neon–tantalum neutral-atom pair in isolation, lowest electronic state found, classical scattering by the repulsive part of the potential, by centre-of-mass energy by scalar-relativistic r²SCAN (remark: not checked against measurements) -> cross section for momentum transfer at an energy of 100 eV 3.27 Å², cross section for momentum transfer at an energy of 300 eV 1.94 Å², cross section for momentum transfer at an energy of 1000 eV 1.02 Å², cross section for momentum transfer at an energy of 3000 eV 0.509 Å²
hydrogen–hafnium neutral-atom pair in isolation, lowest electronic state found, classical scattering by the repulsive part of the potential, by centre-of-mass energy by scalar-relativistic ωB97M-V (remark: not checked against measurements) -> cross section for momentum transfer at an energy of 100 eV 1.17 Å², cross section for momentum transfer at an energy of 300 eV 0.569 Å², cross section for momentum transfer at an energy of 1000 eV 0.222 Å², cross section for momentum transfer at an energy of 3000 eV 0.0821 Å²
aluminum–copper neutral-atom pair in isolation, lowest electronic state found, classical scattering by the repulsive part of the potential, by centre-of-mass energy by scalar-relativistic r²SCAN (remark: not checked against measurements) -> cross section for momentum transfer at an energy of 100 eV 2.83 Å², cross section for momentum transfer at an energy of 300 eV 1.72 Å², cross section for momentum transfer at an energy of 1000 eV 0.842 Å², cross section for momentum transfer at an energy of 3000 eV 0.388 Å²
an isolated pair of neutral He and Ag atoms, lowest electronic state found, classical scattering by the repulsive part of the potential, by centre-of-mass energy by scalar-relativistic r²SCAN (remark: not checked against measurements) -> cross section for momentum transfer at an energy of 100 eV 1.57 Å², cross section for momentum transfer at an energy of 300 eV 0.804 Å², cross section for momentum transfer at an energy of 1000 eV 0.341 Å², cross section for momentum transfer at an energy of 3000 eV 0.124 Å²
lutetium–osmium neutral-atom pair in isolation, lowest electronic state found, classical scattering by the repulsive part of the potential, by centre-of-mass energy by scalar-relativistic ωB97M-V (remark: not checked against measurements) -> cross section for momentum transfer at an energy of 100 eV 4.95 Å², cross section for momentum transfer at an energy of 300 eV 3.41 Å², cross section for momentum transfer at an energy of 1000 eV 2.10 Å², cross section for momentum transfer at an energy of 3000 eV 1.25 Å²
calcium–lead neutral-atom pair in isolation, lowest electronic state found, classical scattering by the repulsive part of the potential, by centre-of-mass energy by scalar-relativistic LDA (remark: not checked against measurements) -> cross section for momentum transfer at an energy of 100 eV 4.96 Å², cross section for momentum transfer at an energy of 300 eV 3.01 Å², cross section for momentum transfer at an energy of 1000 eV 1.61 Å², cross section for momentum transfer at an energy of 3000 eV 0.837 Å²
an isolated pair of neutral B and Hf atoms, lowest electronic state found, classical scattering by the repulsive part of the potential, by centre-of-mass energy by scalar-relativistic Hartree-Fock (remark: not checked against measurements) -> cross section for momentum transfer at an energy of 100 eV 2.51 Å², cross section for momentum transfer at an energy of 300 eV 1.46 Å², cross section for momentum transfer at an energy of 1000 eV 0.699 Å², cross section for momentum transfer at an energy of 3000 eV 0.318 Å²
an isolated pair of neutral Fe and Rb atoms, lowest electronic state found, classical scattering by the repulsive part of the potential, by centre-of-mass energy by scalar-relativistic MP2 (remark: not checked against measurements; less sure, as one determinant describes the pair poorly; far from CCSD(T), as second order isn't enough) -> cross section for momentum transfer at an energy of 100 eV 3.73 Å², cross section for momentum transfer at an energy of 300 eV 2.37 Å², cross section for momentum transfer at an energy of 1000 eV 1.31 Å², cross section for momentum transfer at an energy of 3000 eV 0.664 Å²
phosphorus–indium neutral-atom pair in isolation, lowest electronic state found, classical scattering by the repulsive part of the potential, by centre-of-mass energy by scalar-relativistic CCSD(T) (remark: not checked against measurements) -> cross section for momentum transfer at an energy of 100 eV 3.87 Å², cross section for momentum transfer at an energy of 300 eV 2.37 Å², cross section for momentum transfer at an energy of 1000 eV 1.25 Å², cross section for momentum transfer at an energy of 3000 eV 0.600 Å²
germanium–silver neutral-atom pair in isolation, lowest electronic state found, classical scattering by the repulsive part of the potential, by centre-of-mass energy by scalar-relativistic CCSD(T) (remark: not checked against measurements) -> cross section for momentum transfer at an energy of 100 eV 4.41 Å², cross section for momentum transfer at an energy of 300 eV 2.87 Å²
ruthenium–platinum neutral-atom pair in isolation, lowest electronic state found, classical scattering by the repulsive part of the potential, by centre-of-mass energy by scalar-relativistic MP2 (remark: not checked against measurements; far from CCSD(T), as second order isn't enough) -> cross section for momentum transfer at an energy of 100 eV 4.96 Å²
titanium–iridium neutral-atom pair in isolation, lowest electronic state found, classical scattering by the repulsive part of the potential, by centre-of-mass energy by scalar-relativistic CCSD(T) (remark: not checked against measurements) -> cross section for momentum transfer at an energy of 100 eV 3.97 Å², cross section for momentum transfer at an energy of 300 eV 2.63 Å², cross section for momentum transfer at an energy of 1000 eV 1.53 Å², cross section for momentum transfer at an energy of 3000 eV 0.824 Å²
osmium–platinum neutral-atom pair in isolation, lowest electronic state found, classical scattering by the repulsive part of the potential, by centre-of-mass energy by scalar-relativistic r²SCAN (remark: not checked against measurements) -> cross section for momentum transfer at an energy of 100 eV 5.31 Å², cross section for momentum transfer at an energy of 300 eV 3.66 Å², cross section for momentum transfer at an energy of 1000 eV 2.23 Å², cross section for momentum transfer at an energy of 3000 eV 1.32 Å²
technetium–iridium neutral-atom pair in isolation, lowest electronic state found, classical scattering by the repulsive part of the potential, by centre-of-mass energy by scalar-relativistic PBE0 (remark: not checked against measurements) -> cross section for momentum transfer at an energy of 100 eV 4.80 Å², cross section for momentum transfer at an energy of 300 eV 3.30 Å², cross section for momentum transfer at an energy of 1000 eV 1.98 Å², cross section for momentum transfer at an energy of 3000 eV 1.12 Å²
an isolated pair of neutral Nb and Ru atoms, lowest electronic state found, classical scattering by the repulsive part of the potential, by centre-of-mass energy by scalar-relativistic PBE0 (remark: not checked against measurements) -> cross section for momentum transfer at an energy of 100 eV 4.34 Å², cross section for momentum transfer at an energy of 300 eV 2.96 Å², cross section for momentum transfer at an energy of 1000 eV 1.75 Å², cross section for momentum transfer at an energy of 3000 eV 0.928 Å²
yttrium–thallium neutral-atom pair in isolation, lowest electronic state found, classical scattering by the repulsive part of the potential, by centre-of-mass energy by scalar-relativistic MP2 (remark: not checked against measurements; less sure, as one determinant describes the pair poorly) -> cross section for momentum transfer at an energy of 100 eV 5.63 Å², cross section for momentum transfer at an energy of 300 eV 3.56 Å², cross section for momentum transfer at an energy of 1000 eV 2.04 Å², cross section for momentum transfer at an energy of 3000 eV 1.12 Å²